formula & symmetry & method & remark & result \\
\hline
trigonal Rb2PtC2(10-10) with a hexagonal AlN(11-20) overlayer & - & r2SCAN+rVV10 & - & W_sep 0.342 J m⁻²; minimum distance across the interface d_min 3.05 Å; interface dipole potential 1.29 eV \\
cubic Si(100) with a cubic NaBr(100) overlayer & - & r2SCAN+rVV10 & - & W_sep 0.368 J m⁻²; minimum distance across the interface d_min 2.49 Å; interface dipole potential -1.32 eV \\
interface of LaAl0.75Sc0.25O3 with LaAlO3 on LaAlO3(001) & - & a dielectric-dependent hybrid + spin-orbit coupling & this method failed a lab check: barrier for electrons & barrier height for electrons going from LaAl0.75Sc0.25O3 to LaAlO3 0.129 eV \\
antifluorite Na2O(111) grown on trigonal Pr2O3(0001) & - & r2SCAN+rVV10 with HSE06 band edges & 4f levels left out & barrier height for holes going from Na2O to Pr2O3 0.518 eV; barrier height for electrons going from Pr2O3 to Na2O -1.09 eV \\
Ga3InO6 & #2 & HSE06 with spin-orbit coupling where it matters, over all directions & - & effective mass of electrons 0.27 mₑ \\
interface of InGaAs (81.25% In) with AlAsSb (75% Sb) on InP(001) & - & HSE06 + spin-orbit coupling & - & barrier height for electrons going from In0.8125Ga0.1875As to AlAs0.25Sb0.75 0.993 eV; barrier height for holes going from In0.8125Ga0.1875As to AlAs0.25Sb0.75 -0.151 eV; theoretical bandgap of In0.8125Ga0.1875As 0.421 eV; theoretical bandgap of AlAs0.25Sb0.75 1.26 eV \\
orthorhombic Cs2P3(001) grown on hexagonal MoTe2(0001) & - & r2SCAN+rVV10 with HSE06 band edges & - & barrier height for holes going from Cs2P3 to MoTe2 0.840 eV; barrier height for electrons going from MoTe2 to Cs2P3 1.02 eV \\
orthorhombic Na3AgO2(110) grown on monoclinic Ga2O3(100) & - & r2SCAN+rVV10 with HSE06 band edges & - & barrier height for holes going from Na3AgO2 to Ga2O3 2.51 eV; barrier height for electrons going from Ga2O3 to Na3AgO2 0.640 eV \\
rhombohedral Bi2Se3(0001) with a rock-salt KI(100) overlayer & - & r2SCAN+rVV10 & - & W_sep 0.214 J m⁻²; minimum distance across the interface d_min 3.66 Å; interface dipole potential -0.161 eV \\
LaInO3(001) (orthorhombic perovskite type)–Rh(001) interface & - & r2SCAN+rVV10 with HSE06 band edges & - & n-type Schottky barrier 1.68 eV \\
cubic SrTiO3(100) with a cubic Fe4N(100) overlayer & - & r2SCAN+rVV10 & - & minimum distance across the interface d_min 1.87 Å; interface dipole potential -0.240 eV \\
P-3m1 MgCl2(0001) on Fm-3m ZrO2(111) & - & r2SCAN+rVV10 with HSE06 band edges & - & barrier height for holes going from MgCl2 to ZrO2 -1.57 eV; barrier height for electrons going from ZrO2 to MgCl2 0.436 eV \\
Tl(0001) on Ca-ended CaZrO3(010) (orthorhombic perovskite structure) & - & r2SCAN+rVV10 & - & interlayer distance at the interface 2.77 Å \\
tetragonal LaOCl(001) grown on orthorhombic Sr2PdO3(001) & - & r2SCAN+rVV10 with HSE06 band edges & - & barrier height for holes going from LaOCl to Sr2PdO3 -3.64 eV; barrier height for electrons going from Sr2PdO3 to LaOCl -0.0679 eV \\
CaLuThB3N6 & P-1 & r2SCAN & - & V/N 11.5 Å^3/atom \\
Cr(110) on Ti2N(111) (anti-rutile structure) & - & r2SCAN+rVV10 & - & W_sep 3.44 J m⁻²; adhesion energy W_ad (capped at twice the metal's surface energy) 3.44 J m⁻²; Young contact angle θ_Y 84.5 °; interlayer distance at the interface 2.02 Å \\
hexagonal MoTe2(0001) with a hexagonal BN(0001) overlayer & - & r2SCAN+rVV10 & - & W_sep 0.341 J m⁻²; minimum distance across the interface d_min 3.62 Å; interface dipole potential -0.243 eV \\
cubic SrTiO3(100) grown on perovskite CaSnO3(010) & - & r2SCAN+rVV10 with HSE06 band edges & - & barrier height for holes going from SrTiO3 to CaSnO3 0.660 eV; barrier height for electrons going from CaSnO3 to SrTiO3 -0.213 eV \\
orthorhombic YSi(010)/tetragonal ZnF2(110) interface, lattice match 3 & - & r2SCAN+rVV10 with HSE06 band edges & this method failed a lab check: a barrier's change between two metals on one substrate & n-type Schottky barrier 0.374 eV; p-type Schottky barrier 5.78 eV \\
R-3m Ba3As2O8(0001) on Cmcm BaPdS2(110) & - & r2SCAN+rVV10 & - & W_sep 0.476 J m⁻²; minimum distance across the interface d_min 2.69 Å; interface dipole potential -1.56 eV \\
NbTi2AgTe6 & #12 & r2SCAN & - & bulk elastic modulus 32 GPa \\
rhombohedral Ni3C(10-14) with a rutile RuO2(110) overlayer, lattice match 2 & - & r2SCAN+rVV10 & - & W_sep 2.55 J m⁻²; minimum distance across the interface d_min 1.84 Å; contact potential 1.17 eV \\
cubic SrTiO3(100) grown on monoclinic Ta2O5(110) & - & r2SCAN+rVV10 with HSE06 band edges & - & barrier height for holes going from SrTiO3 to Ta2O5 0.297 eV; barrier height for electrons going from Ta2O5 to SrTiO3 -1.05 eV \\
rhombohedral Sb(0001)/hexagonal Si3N4(10-10) interface & - & r2SCAN+rVV10 with HSE06 band edges & this method failed a lab check: a barrier's change between two metals on one substrate & n-type Schottky barrier 3.64 eV; p-type Schottky barrier 2.15 eV \\